Computed values

Crystal & Space group & Case & Functional & Work function [eV] \\
\hline
TiAuAl & P-6m2 & (11-20) surface, 4.3 Å film & HSE06 & 4.57 \\
tetragonal CaPd2Au4 intermetallic & I4/mmm, no. 139 & (101) surface, t_film = 12.7 Å & r2SCAN+SOC & 4.94 \\
orthorhombic magnesium nickel silicide (MgNiSi) & Pnma, no. 62 & (010) surface, t_film = 7.9 Å & r2SCAN & 4.40 \\
Hf2Ni4ZnIn & P-3m1 & (10-10) surface, 10.8 Å film & PBEsol & 3.97 \\